formula & case & functional & remark & isotropic ⁵⁹Co hyperfine coupling a [MHz] & axial ⁵⁹Co hyperfine coupling b (A∥ = a + 2b) [MHz] \\
\hline
rutile titanium(IV) oxide & Co$_\text{Ti}$, charge +1, spin 1, about C1 symmetry, nucleus: Co with 6 O at 1.81 to 1.92 Å, part of the defect, 1.81 Å from the atom with the most spin & HSE06 & transition-metal guests' couplings missed their lab check; this charge is never the stable one; the orbital term is left out, and may be large & -64.2 & -29.9 \\